| compound | case | theory | remark | Ru 3d5/2 chemical shift referenced to the substrate's own Ru 3d5/2 line [eV] |
|---|---|---|---|---|
| clean RuAl(110) slab | surface Ru atom (bonded to H, 6 Al and 4 Ru, and to 2 B of the adsorbate; 0.2 Å above the adsorbate-free surface's top heavy atom) beside reacted B2H6 (split into B2H4 (on Ru) and 2 × H (on Ru)), 1.00 nm⁻² coverage | RPBE ΔSCF on r²SCAN+rVV10 geometries | its lab check passed, but had no case like this; other products may be lower | 0.60 |